Simulation summary

Task: estimate the r²SCAN+rVV10 result for Si(NCO)4 adsorbed on a full inhibitor layer of (dimethylamino)trimethylsilane (bound by SiMe3(NMe2) + H* → SiC3H9* + C2H7N; 2.8 per nm²), less one molecule per cell, on amorphous SiO₂ with 4.1 OH/nm² (1.45 nm² surface unit cell) (remark: one patch of a glass that a learned potential made; the slab has a lower form).
Answer: nearest-neighbor distance from the molecule's O to surface H 1.93 Å, z-position of the precursor Si relative to the top heavy atom of the undisturbed layer 0.3 Å and Bader net charge of the adsorbate -0.03 e

Task: estimate the r²SCAN+rVV10 result for tricarbonyl(2,3-dimethylbutadiene)ruthenium adsorbed on TiN(111), with a full layer of NH in the places of the next N (0.93 nm² cell).
Answer: nearest-neighbor distance from the molecule's O to surface H 2.28 Å and Bader net charge of the adsorbate -0.03 e

Q: What does r²SCAN+rVV10 give for tricarbonyl(trimethylenemethane)ruthenium adsorbed on a full inhibitor layer of (dimethylamino)trimethylsilane (bound by SiMe3(NMe2) + H* → SiC3H9* + C2H7N; 2.8 per nm²), less one molecule per cell, on ZnO(0001) (wurtzite, hydroxylated, bridging OH 5.6/nm²) (1.44 nm² surface unit cell) (remark: the polar slab has an unscreened field)?
A: The nearest-neighbor distance from the molecule's O to surface H is 2.29 Å, the z-position of the precursor Ru relative to the top heavy atom of the undisturbed layer is 0.9 Å and the Bader net charge of the adsorbate is -0.04 e.

Q: What does r²SCAN+rVV10 give for Si(NCO)4 adsorbed on NH₂/NH-terminated amorphous Si₃N₄ (4.3 NH₂/nm², 4.3 NH/nm²) (1.16 nm² surface unit cell) (remark: one patch of a glass that a learned potential made; the slab has a lower form)?
A: The nearest-neighbor distance from the molecule's O to surface H is 2.14 Å and the Bader net charge of the adsorbate is -0.06 e.

Q: What does r²SCAN+rVV10 give for methoxo(methyl)bis(methylcyclopentadienyl)hafnium adsorbed on amorphous Si₂N₂O surface model with NH₂, OH and NH groups at respective areal densities of 1.7, 3.4 and 3.4 nm⁻² (1.18 nm² surface unit cell) (remark: one patch of a glass that a learned potential made; the slab has a lower form)?
A: The nearest-neighbor distance from the molecule's O to surface H is 1.97 Å and the Bader net charge of the adsorbate is 0.02 e.

Q: What does r²SCAN+rVV10 give for dicarbonyl(methylcyclopentadienyl)(nitrosyl)molybdenum adsorbed on amorphous Ta2O5 with 4.7 OH per nm² (1.27 nm² cell) (remark: one patch of a glass that a learned potential made; the slab has a lower form)?
A: The nearest-neighbor distance from the molecule's O to surface H is 1.88 Å and the Bader net charge of the adsorbate is 0.04 e.

Q: What does r²SCAN+rVV10 give for tricarbonyl(trimethylenemethane)ruthenium adsorbed on GaN(0001) with three OH and one H₂O per four surface Ga atoms (1.05 nm² surface unit cell) (remark: the polar slab has an unscreened field; the slab has a lower form)?
A: The nearest-neighbor distance from the molecule's O to surface H is 2.24 Å and the Bader net charge of the adsorbate is 0.00 e.